Computed values

| compound | symmetry | case | theory | remark | result |
|---|---|---|---|---|---|
| amorphous Si3N4 with surface densities of 4.3 NH2 and 4.3 NH per nm² | - | reaction CoCp(CO)2 → Co(C5H5)(CO)* + CO (CoCp(CO)2 = dicarbonyl(cyclopentadienyl)cobalt), 1.16 nm² supercell, gas pressure 10 Pa | transition-state theory on HSE06-D3(BJ)//r2SCAN+rVV10 | r2SCAN+rVV10 missed its lab check on sticking probabilities; a spin crossing wasn't calculated; its edge-sharing tetrahedra may be unusually reactive; its electronic state is in doubt; one patch of a glass that a learned potential made; the slab has a lower form; with estimated vibrations | Arrhenius activation energy of the reaction from the adsorbed state (250 °C) 1.16 eV; log10 of the rate constant of the reaction from the adsorbed state in s⁻¹ (250 °C) 0.0; log10 of the reverse rate constant in s⁻¹ (250 °C) 10.1; log10 of the reaction probability per collision (250 °C) -10.3 |
| gas-phase dissociation OtBu⁻ → tBu⁻ + O | - | parent molecule: tert-butoxyl radical | ωB97M-V//ωB97X-D3(BJ) | not checked against measurements | dissociation energy at 0 K 5.89 eV |
| CH3CN adsorbed on the Al/Co-terminated CoAl(110) surface | - | - | detailed balance with unit sticking on rev-vdW-DF2 | this method missed its lab check on binding energies | log10 of the desorption rate constant in s⁻¹ (200 °C) -5.3; log10 of the desorption rate constant in s⁻¹ (300 °C) -1.4; log10 of the desorption rate constant in s⁻¹ (400 °C) 1.3 |
| isolated C⁰–La⁰ atom pair | - | lowest state found, classical two-body scattering using the repulsive portion of V(R), COM collision energy | scalar-relativistic r2SCAN | not checked against measurements | momentum-transfer cross section (at 100 eV) 2.90 Å²; momentum-transfer cross section (at 300 eV) 1.69 Å²; momentum-transfer cross section (at 1000 eV) 0.799 Å²; momentum-transfer cross section (at 3000 eV) 0.352 Å² |
| amorphous Ga-Zn oxide (Ga:Zn = 1:5) | - | O atom (neighbours Ga at 1.84 Å (which has 3 O), Zn at 1.98 Å (4 O), Zn at 2.01 Å (4 O), Zn at 2.26 Å (5 O); 2.86 Å from the defect) at an O vacancy (charge 0; the missing O was bonded to 2 Ga and 1 Zn; nearest metals Ga at 1.4 Å, Ga at 1.6 Å, Zn at 1.7 Å, Zn at 3.3 Å and Zn at 3.4 Å) | r2SCAN ΔSCF | not checked against measurements; a learned potential made the glass | core-level O 1s binding-energy shift (relative to its element's mean in the defect-free film) -0.22 eV |
| amorphous In-Ga-Zn oxide (In:Ga:Zn = 1:3:2) | - | Zn atom (bonded to 4 O at 1.89 to 2.07 Å), defect-free, quenched sample 1 | LAK on r2SCAN geometries | such values missed their lab check; a learned potential made the glass | quadrupole coupling C_Q of ⁶⁷Zn 22.3 MHz |
| clean RuAl(110) | - | Cl atom (bonded to Zr, and to Ru of the surface; one of 4 alike) of intact adsorbed ZrCl4, at a coverage of 1.00/nm² | PBEsol ΔSCF on r2SCAN+rVV10 geometries | its lab check passed, but had no case like this | core-level Cl 2p3/2 binding energy (from the Fermi level, calibrated to one measured line) 198.60 eV |
| low-density amorphous structure of InGaZnO4 at 5.53 grams per cubic centimetre | - | Ga atom (bonded to 4 O; 3.86 Å from the defect) at an O vacancy (charge +2; the missing O was bonded to 1 In, 1 Ga and 1 Zn; nearest metals Ga at 1.8 Å, Zn at 1.8 Å, In at 2.2 Å, Zn at 2.8 Å and Zn at 3.3 Å) | HSE06 on r2SCAN geometries | such values missed their lab check; a learned potential made the glass | quadrupole coupling C_Q of ⁷¹Ga 21.0 MHz |
| aqueous reaction with reactants CH3C(O)OOH and Ge(SiH3)2(OSiH3)2 and products CH3COOH and Ge(SiH3)(OSiH3)3 | - | undissociated species, c = 1 mol/L, pure H2O as implicit solvent only | ωB97M-V/C-PCM//B3LYP-D4 | checked against only a few measurements | Gibbs energy of reaction at 25 °C -459.3 kJ/mol |
| bixbyite In2O3 | Ia-3 | Na substitutional on In, 24d Wyckoff site with 6 oxygen neighbors, average site–O distance 2.19 Å | r2SCAN with HSE06 band edges | a further charge may be stable | highest stable charge 0.00 e; lowest stable charge -2 e |
| clean Cu(111) | - | surface Cu atom (bonded to 9 Cu, and to Ga of the adsorbate; level with the adsorbate-free surface's top heavy atom; one of 3 alike) beside reacted GaCl3 (split into ClGa (on Cu) and 2 × Cl (on Cu)), at a coverage of 1.14/nm² | RPBE ΔSCF on r2SCAN+rVV10 geometries | its lab check passed, but had no case like this; other products may be lower | core-level Cu 2p3/2 binding energy (from the Fermi level, calibrated to one measured line) 932.97 eV; core-level Cu 2p3/2 binding-energy shift (relative to the substrate's own line) 0.16 eV |
| cation-codoped polar orthorhombic Hf0.5Zr0.5O2 containing Lu (6.25% of cation sites) and Ta (6.25% of cation sites) | - | zero stress, single Hf14Zr14Lu2Ta2O64 SQS, homogeneous polarization switching via Pbcm, O ions crossing the cation planes | DFT-r2SCAN | not checked against measurements | switching barrier 159.0 meV per formula unit; energy of the reversed state relative to the start, with the dopants left in place 0.2 meV per formula unit; spontaneous polarization (half the charge switched along c) 68.6 μC/cm² |
| 4-atom Mo cluster on clean beta-phase Mo2N(001) | - | energetically best mounded or standing shape | DFT-PBEsol | - | shortest Mo-Mo distance within the cluster 2.33 Å; shortest distance to a surface N atom 2.08 Å; net Bader charge on the cluster 0.35 e; net Hirshfeld spin moment on the cluster 0.0 μB; adhesion energy against the free cluster frozen in this shape (positive if bound) 10.41 eV |
| gaseous SnCl(OEt) | - | name: chloro(ethoxo)tin | ωB97M-V//ωB97X-D3(BJ) | - | change in the cation's energy on relaxing from the neutral's geometry -0.60 eV; change in the anion's energy on relaxing from the neutral's geometry -0.22 eV |
| Se-doped ZnO (P63mc, 6.25% of O sites substituted, 2.6×10²¹ cm⁻³) | - | periodic dopants in charge state q = 0, undoped lattice parameters from r2SCAN, w/o SOC | DFT-r2SCAN | not checked against measurements | number of free carriers per dopant in the host's bands 0.00 |
| α-cristobalite SiO2(101) surface with 4.9 single silanol groups/nm² | - | reaction O-SiI3* + H → O-SiI2* + HI (ligand's removal by a hydrogen atom; following O-H* + SiI4 → O-SiI3* + HI; the grafted Si is bonded to one O of the surface), A_cell = 1.63 nm² | r2SCAN+rVV10 | - | change in the cell's outward dipole (after the step, with any gaseous product gone, from the surface before the step) 0.03 e Å |